DFT results

Compound; Space group; System; Functional; Result
TiTaN2; P3m1; +2.4% biaxial strain in the (0001) plane; r2SCAN; "D(E) averaged from about 0.2 eV below to about 0.2 eV above E_F 0.630 states/eV per atom; average Fermi velocity 3.089 10⁵ m/s; strain energy 11.76 meV atom⁻¹; average in-plane stress (tensile positive) 6.331 GPa"
B1 C1 Co1; P-6m2; under an applied pressure of 6 GPa; PBEsol; "D(E) averaged from about 0.2 eV below to about 0.2 eV above E_F 1.002 states/eV per atom; average Fermi velocity 1.977 10⁵ m/s; spin polarization P close to the Fermi level -85.38 %; highest spin moment of any atom 1.509 Bohr magnetons"
WTaN2; P3m1; on the lattice of WMoN2; PBE; D(E) averaged from about 0.2 eV below to about 0.2 eV above E_F 0.753 states/eV per atom
Ge1 Pd4 Si1; P-6m2; -; PBE; D(E) averaged from about 0.2 eV below to about 0.2 eV above E_F 0.479 states/eV per atom